Calculated properties

formula  symmetry  case  functional  remark  result
Sc-Au compound ScAu$_{5}$  C2/m, #12  (010) surface plane, film thickness 6.1 Å  HSE06  -  density of states within about 0.2 eV of the Fermi level 0.367 states/eV per atom
wolframite-type ScNbO$_{4}$  P2/c, #13  Hf$_{\mathrm{Nb}}$ center, sublattice concentration 1/4  r2SCAN  -  lattice constant a 4.845 Å; lattice constant b 5.701 Å; lattice constant c 5.140 Å; mean distance from the doped site to its 6 nearest neighbours 2.087 Å; change in volume per atom 1.662 %
rubidium silver chloride RbAg$_{2}$Cl$_{3}$  Immm, #71  (010) surface plane, film thickness 8.2 Å  HSEsol  -  ionization energy 6.68 eV
TbOCl  P4/nmm  -  PBEsol  -  largest spin moment on one atom 5.806 μB
Ir-Zn-Ga compound Ir$_{2}$ZnGa  P4/mmm, #123  (110) surface plane, film thickness 8.5 Å  TM  -  density of states within about 0.2 eV of the Fermi level 0.556 states/eV per atom
Sc3HfSn2C2  P3m1  (11-20) surface, 6.7 Å film  optB88-vdW  -  density of states within about 0.2 eV of the Fermi level 0.488 states/eV per atom
Ta-Ru-Fe compound TaRu$_{2}$Fe  Fm$\bar{3}$m, #225  (110) surface plane, film thickness 4.3 Å  LDA  -  magnetic moment 0.90 μB per atom
Ga-Bi compound Ga$_{3}$Bi  P6$_{3}$/mmc, #194  -  r²SCAN-L  doubtful  density of states within about 0.2 eV of the Fermi level 0.406 states/eV per atom
yttrium ruthenium silicide YRuSi  P4/nmm, #129  Ti$_{\mathrm{Ru}}$ center, sublattice concentration 1/8  HSE06  -  density of states within about 0.4 eV of the Fermi level 0.495 states/eV per atom
tantalum niobium silicide Ta$_{2}$NbSi$_{2}$  P4/mbm, #127  (100) surface plane, film thickness 13.4 Å  PBEsol  -  surface energy 2.69 J/m²
Pt-Cu-Al compound PtCu$_{2}$Al  F$\bar{4}$3m, #216  (110) surface plane, film thickness 6.3 Å  r2SCAN  -  surface energy 1.56 J/m²
(10$\bar{1}$0)-oriented C14 Be$_{2}$Re surface  -  film thickness 3.8 Å  PBEsol  -  calculated band gap 0.00 eV
(110)-oriented MoReS$_{2}$Te$_{2}$ surface  Imm2, #44  film thickness 5.0 Å  PET-OMat-S (machine-learned potential)  -  surface energy 0.55 J/m²
Zr-Ta compound ZrTa$_{2}$  P6$_{3}$/mmc, #194  Ti$_{\mathrm{Ta}}$ center (6-fold site), sublattice concentration 1/24  r2SCAN  -  substitution energy 0.29 eV
Sr-Au-Sn compound SrAuSn  P$\bar{6}$m2, #187  -  r²SCAN+SOC  -  density of states within about 0.4 eV of the Fermi level 0.333 states/eV per atom
beryllium zinc sulfide BeZnS$_{2}$  Pna2$_{1}$, #33  (100) surface plane, film thickness 15.5 Å  WC  -  electron affinity 3.13 eV